Calculated properties

amorphous Nb2O5, reaction Nb-O + H2O → Nb-OH + H-O of one molecule with one Nb-O bond, at one 2.05 Å bond picked as typical, with the attacked Nb bonded to 7 O, and the leaving O to 2 Nb at an angle of 110° to the bond; r2SCAN+rVV10 (remark: a learned potential made the glass; other bonds change too; the attacked bond doesn't fully break); change in zero-point energy from the isolated gas molecule and empty glass to the transition state 0.01 eV; reaction-energy zero-point correction ΔZPE (free gas and pristine glass as reference) 0.09 eV
otherwise H-passivated 4H-SiC(0001), reaction SiCl3CH3(g) → SiCl2CH3* + Cl* (dissociative adsorption) at two neighbouring top atoms (bare Si and bare Si), 0.98 nm² cell; r2SCAN+rVV10 (remark: its electronic state is in doubt); zero-point vibrational contribution to the energy of the activated complex, relative to the separated reactants 0.01 eV; zero-point energy correction to the reaction energy from the separated reactants to the product 0.06 eV
hydrogenated amorphous silicon carbonitride (SiCN:H) with 39% H (modelled as Si36N22C28H54), reaction Si-C + HCl → Si-Cl + H-C of one molecule with one Si-C bond, at one 1.92 Å bond picked for a low transition state, with the attacked Si bonded to 2 N and 2 C, and the leaving C to 1 H and 3 Si at angles of 93°, 102° and 146° to the bond; r2SCAN+rVV10 (remark: the glass is a bond-switching model; the highest of 2 saddles; rough, as the saddle's unstable mode wasn't resolved); change in zero-point energy from the isolated gas molecule and empty glass to the transition state 0.07 eV
Si₃₂C₁₆O₄₈H₃₂ supercell representing OSG (SiCOH) with one CH₂ bridge per three oxygen bridges, reaction Si-O + H2O → Si-OH + H-O of one molecule with one Si-O bond, at one 1.64 Å bond picked as typical, with the attacked Si bonded to 2 O and 2 C, and the leaving O to 2 Si at an angle of 131° to the bond; r2SCAN+rVV10 (remark: the glass is a bond-switching model; the highest of 2 saddles; rough, as the saddle's unstable mode wasn't resolved); change in zero-point energy from the isolated gas molecule and empty glass to the transition state 0.07 eV